First-principles data

When trigonal BiNaSeTe (space group P3m1, trigonal) is calculated with PET-OMat-S (machine-learned potential), the cell volume per atom is 37.6 Å3/atom.